Relaxed structures from a DFT study of perovskite SrZrO3 with 1 Al for Zr and 1 Ta for Zr in 8 formula units; lowest arrangement found, stress-free

They can include metastable forms, forms that only their symmetry keeps from distorting, and reference structures, such as a clean host or a free molecule. Many lattices were held, and may come from another functional. Learned potentials proposed many of the starting structures, and made any amorphous part.

A crystal, started in the perovskite structure (AlSr8TaZr6O24), loosely relaxed in PBEsol with the lattice free:
{"group": "P-1", "cell": {"a": 8.071, "b": 8.079, "c": 8.1, "alpha": 89.94, "beta": 89.94, "gamma": 89.95}, "sites": [["Al", "1g", 0, 0.5, 0.5], ["O", "2i", 0.0135, 0.7429, 0.4884], ["O", "2i", 0.0152, 0.4901, 0.2585], ["O", "2i", 0.0495, 0.986, 0.7489], ["O", "2i", 0.053, 0.2497, 0.9899], ["O", "2i", 0.2428, 0.4902, 0.5172], ["O", "2i", 0.2501, 0.5565, 0.9883], ["O", "2i", 0.2509, 0.9595, 0.0536], ["O", "2i", 0.2579, 0.0191, 0.4596], ["O", "2i", 0.4471, 0.2491, 0.9633], ["O", "2i", 0.4589, 0.9595, 0.74], ["O", "2i", 0.4795, 0.4579, 0.251], ["O", "2i", 0.4863, 0.7578, 0.4576], ["Sr", "2i", 0.2368, 0.2526, 0.7339], ["Sr", "2i", 0.237, 0.7326, 0.734], ["Sr", "2i", 0.2408, 0.7293, 0.2575], ["Sr", "2i", 0.2439, 0.2508, 0.2443], ["Ta", "1f", 0.5, 0, 0.5], ["Zr", "1a", 0, 0, 0], ["Zr", "1b", 0, 0, 0.5], ["Zr", "1c", 0, 0.5, 0], ["Zr", "1d", 0.5, 0, 0], ["Zr", "1e", 0.5, 0.5, 0], ["Zr", "1h", 0.5, 0.5, 0.5]]}

A crystal, started in the perovskite structure (AlSr8TaZr6O24), loosely relaxed in PBEsol with the lattice free:
{"group": "R-3", "cell": {"a": 11.437, "c": 13.978}, "sites": [["Al", "3b", 0, 0, 0.5], ["O", "18f", 0.0127, 0.2272, 0.2362], ["O", "18f", 0.0167, 0.2862, 0.7343], ["O", "18f", 0.0367, 0.1584, 0.917], ["O", "18f", 0.0756, 0.9136, 0.4201], ["Sr", "6c", 0, 0, 0.2542], ["Sr", "18f", 0.0184, 0.512, 0.2471], ["Ta", "3a", 0, 0, 0], ["Zr", "9d", 0, 0.5, 0.5], ["Zr", "9e", 0, 0.5, 0]]}

A crystal, started in the perovskite structure (AlSr8TaZr6O24), relaxed in PBEsol with the lattice free:
{"group": "P-1", "cell": {"a": 8.075, "b": 8.079, "c": 8.095, "alpha": 90.04, "beta": 90.07, "gamma": 90.04}, "sites": [["Al", "1h", 0.5, 0.5, 0.5], ["O", "2i", 0.0037, 0.4458, 0.7507], ["O", "2i", 0.0093, 0.2503, 0.4493], ["O", "2i", 0.0368, 0.7483, 0.9461], ["O", "2i", 0.0531, 0.9577, 0.2502], ["O", "2i", 0.2504, 0.9964, 0.5548], ["O", "2i", 0.2516, 0.0481, 0.9564], ["O", "2i", 0.2574, 0.4576, 0.0091], ["O", "2i", 0.2606, 0.5075, 0.496], ["O", "2i", 0.449, 0.0066, 0.2491], ["O", "2i", 0.4545, 0.7423, 0.0021], ["O", "2i", 0.4925, 0.5023, 0.7537], ["O", "2i", 0.4951, 0.2605, 0.5053], ["Sr", "2i", 0.2476, 0.2467, 0.2494], ["Sr", "2i", 0.2571, 0.2605, 0.7328], ["Sr", "2i", 0.2628, 0.7421, 0.7358], ["Sr", "2i", 0.263, 0.735, 0.2603], ["Ta", "1e", 0.5, 0.5, 0], ["Zr", "1a", 0, 0, 0], ["Zr", "1b", 0, 0, 0.5], ["Zr", "1c", 0, 0.5, 0], ["Zr", "1d", 0.5, 0, 0], ["Zr", "1f", 0.5, 0, 0.5], ["Zr", "1g", 0, 0.5, 0.5]]}

A crystal, started in the perovskite structure (AlSr8TaZr6O24), relaxed in r2SCAN+rVV10 with the lattice free:
{"group": "P-1", "cell": {"a": 8.091, "b": 8.093, "c": 8.111, "alpha": 90.08, "beta": 90.1, "gamma": 90.08}, "sites": [["Al", "1h", 0.5, 0.5, 0.5], ["O", "2i", 0.003, 0.4472, 0.7507], ["O", "2i", 0.0083, 0.2505, 0.4503], ["O", "2i", 0.0359, 0.7481, 0.9471], ["O", "2i", 0.0519, 0.9578, 0.2503], ["O", "2i", 0.2506, 0.9969, 0.5531], ["O", "2i", 0.2518, 0.046, 0.9562], ["O", "2i", 0.2579, 0.459, 0.0079], ["O", "2i", 0.2615, 0.5062, 0.4963], ["O", "2i", 0.4503, 0.0071, 0.2492], ["O", "2i", 0.4564, 0.7418, 0.0029], ["O", "2i", 0.4936, 0.5031, 0.7539], ["O", "2i", 0.4957, 0.2614, 0.5053], ["Sr", "2i", 0.2491, 0.2489, 0.2511], ["Sr", "2i", 0.2574, 0.2606, 0.7334], ["Sr", "2i", 0.2628, 0.7352, 0.2608], ["Sr", "2i", 0.263, 0.7423, 0.7366], ["Ta", "1e", 0.5, 0.5, 0], ["Zr", "1a", 0, 0, 0], ["Zr", "1b", 0, 0, 0.5], ["Zr", "1c", 0, 0.5, 0], ["Zr", "1d", 0.5, 0, 0], ["Zr", "1f", 0.5, 0, 0.5], ["Zr", "1g", 0, 0.5, 0.5]]}

A crystal, started in the perovskite structure (AlSr8TaZr6O24), relaxed in LDA with the lattice free:
{"group": "P-1", "cell": {"a": 8.007, "b": 8.011, "c": 8.023, "alpha": 90.08, "beta": 90.11, "gamma": 90.08}, "sites": [["Al", "1h", 0.5, 0.5, 0.5], ["O", "2i", 0.0033, 0.4432, 0.7507], ["O", "2i", 0.009, 0.2502, 0.447], ["O", "2i", 0.0382, 0.7483, 0.944], ["O", "2i", 0.0554, 0.9568, 0.2502], ["O", "2i", 0.2504, 0.9969, 0.5574], ["O", "2i", 0.2516, 0.0508, 0.9556], ["O", "2i", 0.2573, 0.4552, 0.009], ["O", "2i", 0.2608, 0.5074, 0.4962], ["O", "2i", 0.4466, 0.0059, 0.2491], ["O", "2i", 0.452, 0.7423, 0.0014], ["O", "2i", 0.4926, 0.5017, 0.7528], ["O", "2i", 0.4953, 0.2608, 0.5048], ["Sr", "2i", 0.2471, 0.246, 0.2487], ["Sr", "2i", 0.2574, 0.2614, 0.7322], ["Sr", "2i", 0.2635, 0.7417, 0.7349], ["Sr", "2i", 0.2637, 0.7343, 0.2603], ["Ta", "1e", 0.5, 0.5, 0], ["Zr", "1a", 0, 0, 0], ["Zr", "1b", 0, 0, 0.5], ["Zr", "1c", 0, 0.5, 0], ["Zr", "1d", 0.5, 0, 0], ["Zr", "1f", 0.5, 0, 0.5], ["Zr", "1g", 0, 0.5, 0.5]]}
